* 2H-WSe2 (P63/mmc) with Sn on 4.17% of the W sites (6.7×10²⁰ cm⁻³), bulk layered crystal, periodic array of neutral dopants, at the undoped r2SCAN+rVV10 lattice, site symmetry -6m2, no spin-orbit coupling: LAK on r2SCAN+rVV10 geometries (remark: not checked against measurements; another form is close in energy, and other methods may prefer it) EC at 0.25 of K→H minus E_CBM (undoped host) 0.262 eV, change in the conduction valley energy at 0.25 of the K→H path relative to the band edge due to doping -0.039 eV, undoped-host depth of the valence-band extremum at K below the valence-band edge 0.222 eV
* 2H-MoSe2 (P63/mmc) substitutionally doped with fluorine to 6.7×10²⁰ cm⁻³ (2.08% of the selenium sites), bulk layered crystal, periodic neutral dopants, undoped r2SCAN+rVV10 lattice, site symmetry m, no SOC: LAK on r2SCAN+rVV10 geometries (remark: not checked against measurements; another form is close in energy, and other methods may prefer it) EC at 0.25 of K→H minus E_CBM (undoped host) 0.172 eV, change in the conduction valley energy at 0.25 of the K→H path relative to the band edge due to doping -0.002 eV, undoped-host depth of the valence-band extremum at K below the valence-band edge 0.313 eV, doping-induced change in the depth of the K valence valley below the VBM 0.005 eV